{"compound": "HfAu", "space_group": "Pm-3m", "method": "DFT (PBEsol)", "density of electronic states g(E) within roughly 0.2 eV on either side of the Fermi level [states/eV per atom]": 1.202, "⟨vF⟩ [10⁵ m/s]": 3.955, "c11 [GPa]": 157.9, "c44 [GPa]": 41.71}
{"compound": "Ti4Si3Ge", "space_group": "Fmmm", "system": "+2.4% uniaxial strain along [001], other dimensions held", "method": "LAK", "density of electronic states g(E) within roughly 0.2 eV on either side of the Fermi level [states/eV per atom]": 0.551}
{"compound": "Pt3NiV2Si2", "space_group": "Pm", "method": "DFT (r2SCAN)", "density of electronic states g(E) within roughly 0.2 eV on either side of the Fermi level [states/eV per atom]": 0.530, "electron spin polarization in an energy window around EF [%]": 20.86, "largest atomic spin magnetic moment [μ_B]": 1.730}
{"compound": "MoCoNiSi3", "space_group": "R3m", "system": "+1.6% biaxial strain in the (0001) plane, other dimensions held", "method": "DFT (PBE)", "density of electronic states g(E) within roughly 0.2 eV on either side of the Fermi level [states/eV per atom]": 0.720}